Within r²SCAN, L12 LaSn3 (space group Pm-3m) is found to have a density ρ of 7.43 g/cm3, a formation energy with respect to competing phases of 3 meV per atom, a cohesive energy (E_coh) of 3.99 eV per atom and a total density of states (TDOS) at EF of 0.71 per eV per atom.
The (11-1) facet of Al4In4NiMgF30 (space group P-1) was studied in r2SCAN+rVV10 (remark: a learned potential puts a cut that couldn't be used 0.11 J/m² lower), where its E_vac − E_CBM (semilocal DFT) equals 8.35 eV and its ionisation energy I at the semilocal level equals 10.42 eV.
The (01-18) facet of SiB6CP6 (space group R3m) was studied in r2SCAN+rVV10 (remark: may be polar), where its E_surf equals 2.6 J/m².
Within r²SCAN, InCo2Th2 (space group P4/mbm) is found to have a largest atomic magnetic moment of 1.24 μ_B, a magnetic polarization J of 0.00 T, an absolute value of the spin polarization at EF of 0.00 % and an energy change from FM to the most stable non-FM ordering of -35 meV per magnetic atom.
Within LDA, W5Si3 (space group P4/nmm) is found to have an elastic shear modulus of 175 GPa and a tensile modulus of 435 GPa.
Mg2WMoN4 (space group Pbcm) was studied in r²SCAN, where its density ρ equals 8.25 g/cm3, its formation energy with respect to competing phases equals -4 meV per atom and its cohesive energy (E_coh) equals 5.60 eV per atom.
Ag2SiTe2Se (space group Cmc21) was studied in HSE06+D3, where its mean atomic volume equals 27 A^3/atom.
VZn4S5 (space group P1) was studied in r²SCAN, where its magnetic moment per atom equals 0.0 Bohr magnetons per atom.
Within SCAN, Zn4Ba4Ge19 (space group R3c) is found to have a magnetic moment per atom of 0.0 Bohr magnetons per atom.
Within r2SCAN+rVV10, LaPb2Cl2F5 (space group Cmcm) is found to have a ΔHf of -3.0 eV per atom.
Within r²SCAN, interstitial H in W3Si5B (space group Cmcm) is found to have a H–host binding energy for a single guest atom of -1.83 eV, a volume change on inserting one H atom of 3.1 Å³ and a change in total magnetization of the cell upon insertion of one H atom of 0.00 μ_B.
CaInOHS2 (space group R-3m) was studied in HSE06+D3, where its ΔHf equals -1.5 eV per atom.
Cu8Ni7FeV8 (space group Pm) was studied in r²SCAN, where its mean atomic volume equals 12 A^3/atom.
A dilute Cu solute in Ta3Si (space group P42/n) was studied in r²SCAN, where its solution energy of Cu on the Si site equals 0.32 eV, its ΔH_sol(Cu on Si site) at saturation equals 0.60 eV, its change in supercell volume on replacing one silicon atom with copper equals -0.4 Å³ and its Cu_Si–vacancy binding energy equals 0.03 eV.
LaTaO4 (lanthanum tantalate) (space group I41/a) was studied in evGW0, where its calculated bandgap energy equals 7.8 eV.
Within r²SCAN, the (111) facet of TaInSr2O6 (space group P21/c) (remark: perhaps lowered by a distortion) is found to have an E_surf of 1.3 J/m².